First-principles data

Within derived from AMSET without the carriers' screening of phonons (r2SCAN's bands fitted to HSE06's, with spin-orbit coupling), and from the phonons' Boltzmann equation (r2SCAN+rVV10), GaNaSb4 (space group Pnma, orthorhombic) (temperature: 300) is found to have a peak figure of merit with electrons at 600 K for the lattice scaled from 300 K of 1.42. Within GGA-PBEsol, Au5Si3 (space group Pnc2, orthorhombic) is found to have a volume of 17.8 Å³/atom. Within the bands' velocities (r2SCAN, with PBEsol's spin-orbit correction), TiSiTe (space group P-3m1, trigonal) is found to have a plasma energy in r2SCAN, with any correction for spin-orbit coupling of 2.54 eV. NiZnGe2O6 (space group R3, rhombohedral) (temperature: 300) was studied in Boltzmann equation in r2SCAN+U (remark: without scattering by spins), where its mean lattice thermal conductivity in r2SCAN+U at 300 K equals 11.4 W/(m K), its lattice thermal conductivity in its worst direction at 300 K by the Boltzmann equation in r2SCAN+U equals 9.77 W/(m K) and its ratio of the best direction's lattice thermal conductivity to the worst's at 300 K by the Boltzmann equation in r2SCAN+U equals 1.25. Within r2SCAN+U, Ti4Cu3Li5O12 (space group C2/m, monoclinic) is found to have an electronic permittivity of 5.25, a lowest optical vibration at Γ of 68 cm⁻¹, a highest vibration at Γ, with the longitudinal shift of 784 cm⁻¹, a lowest polar vibration of 74 cm⁻¹ and a static birefringence of 2.19. Within HSEsol, NbZrO3N (space group Pca2_1, orthorhombic) is found to have a volume of 10.5 Å³/atom. Ag9Ti4C3 (space group R-3m, rhombohedral) was studied in GGA-PBEsol, where its shear modulus equals 58 GPa and its Young's modulus equals 152 GPa. Within r2SCAN+U, MoO2 (space group Fm-3m) is found to have a density of 7.06 g/cm³ and an energy above competing phases of -121 meV/atom. As measured, MoO2 (P21/c) has a density of 6.47 g/cm³ (given as specific gravity). Ra2HfO4 (space group I4/mmm) was studied in G0W0 from r2SCAN (with r2SCAN's spin-orbit coupling added), where its calculated least direct gap by G0W0 with spin-orbit coupling equals 5.26 eV and its calculated excess of the least direct gap over the band gap by G0W0 with spin-orbit coupling equals 0.07 eV. Mg3Cs4Cl10 (space group Cmce, orthorhombic) was studied in r²SCAN, where its shear modulus equals 10 GPa and its Young's modulus equals 25 GPa. Within r²SCAN, the (130) surface of Mo3SiC (space group Cmcm) is found to have a work function of 4.55 eV. Within r²SCAN, Sn2BeZnCs4Te8 (space group Cc, monoclinic) (temperature: 300) is found to have a lattice thermal conductivity in its best direction at 300 K by the Boltzmann equation in r2SCAN of 0.30 W/(m K), a mean lattice thermal conductivity with one isotope of each element at 300 K by the Boltzmann equation in r2SCAN of 0.25 W/(m K), a share of the heat-carrying phonons' scattering that is by four-phonon collisions at 300 K by the Boltzmann equation in r2SCAN of 21.9 %, a free path beyond which half of the heat is carried at 300 K by the Boltzmann equation in r2SCAN of 14.8 nm, a lattice thermal conductivity along a at 300 K by the Boltzmann equation in r2SCAN of 0.29 W/(m K) and a lattice thermal conductivity along b at 300 K by the Boltzmann equation in r2SCAN of 0.29 W/(m K). Within r2SCAN+rVV10, the (110) surface plane of K8CsBr (space group I4/mmm, tetragonal) is found to have a work function of 2.31 eV. Within r²SCAN, NaPd2Te3 (space group R3m) is found to have a logarithmic mean energy of the phonons that couple of 8.5 meV, a London penetration depth without defects in r2SCAN of 94 nm, a coherence length without defects in r2SCAN of 136 nm, a spread of the superconducting gap over the Fermi surface in r2SCAN of 64 % and a product of λ and the phonons' mean square energy in r2SCAN of 82 meV². Within r²SCAN, SnZnRu4Pa2 (space group P4/mmm, tetragonal) is found to have a bulk modulus of 187 GPa. RuS2 (space group Pbca, orthorhombic) was studied in r²SCAN, where its bulk modulus equals 175 GPa. MoAsTe2 (space group P-3m1, trigonal) was studied in r2SCAN+rVV10, where its density equals 6.91 g/cm³, its energy above competing phases equals 1 meV/atom and its cohesive energy equals 3.75 eV/atom. Within r²SCAN, Al3Ga3Zn (space group R3, rhombohedral) is found to have a formation energy of 0.09 eV/atom. Within r2SCAN+rVV10, Sr2BaAs (space group R-3m, rhombohedral) is found to have a spin polarisation of the current, negative for the minority spin of -93 %, a root-mean-square Fermi velocity of 3.84 10⁵ m/s, a lowest plasma frequency of any direction of 0.64 eV, a resistivity times mean free path of 154.6 10⁻¹⁶ Ω m², a resistivity times mean free path, along the best axis of 118.7 10⁻¹⁶ Ω m² and a resistivity times mean free path, along the worst axis of 392.0 10⁻¹⁶ Ω m². Within r2SCAN+U, the (110) surface plane of Ni2Tl2O7 (space group Imma, orthorhombic) (no spin) (remark: may be polar) is found to have a surface energy of 1.20 J/m2. Within r2SCAN+rVV10, Zn7(CN2)6(OH)F (space group Cm) is found to have a bulk modulus of 69 GPa. Al7Te10 (space group R32, rhombohedral) was studied in r2SCAN+rVV10, where its lattice thermal conductivity along a at 300 K by the Boltzmann equation in r2SCAN equals 1.30 W/(m K), its lattice thermal conductivity along b at 300 K by the Boltzmann equation in r2SCAN equals 1.30 W/(m K), its lattice thermal conductivity along c at 300 K by the Boltzmann equation in r2SCAN equals 1.86 W/(m K), its free path beyond which half of the heat is carried at 300 K by the Boltzmann equation in r2SCAN equals 104.3 nm, its mean lattice thermal conductivity with one isotope of each element at 300 K by the Boltzmann equation in r2SCAN equals 1.51 W/(m K) and its share of the heat-carrying phonons' scattering that is by four-phonon collisions at 300 K by the Boltzmann equation in r2SCAN equals 14.3 %. TiMgK2Si2 (space group P-4m2, tetragonal) (temperature: 300) was studied in PET-MAD, anharmonic (SCPH), on a structure that the potential relaxed and DFT didn't, where its lowest static frequency in the superlattice at 300 K by SCPH in a learned potential equals 40 cm⁻¹, its static frequency of the softest mode that doubles the cell at 300 K by SCPH in a learned potential equals 40 cm⁻¹, its static frequency of the lowest optical mode at Γ, if it's polar, at 300 K by SCPH in a learned potential equals 106 cm⁻¹, its anharmonicity σ, with zero-point motion, at 300 K by SCPH in a learned potential equals 0.20, its vibrational free energy at 300 K by SCPH in a learned potential equals -11.2 meV per atom and its temperature from which it is stable by SCPH in a learned potential equals 0.0 K. Within r²SCAN, the (10-12) surface plane of Mo2GeAs (space group P-6m2, hexagonal) is found to have a surface energy of 1.87 J/m2.